{"compound": "Bi2Sb2S3Se3", "space_group": "Pmc21", "method": "DFT-PBEsol", "harmonic mean of the directional hole effective masses [m0]": 0.456}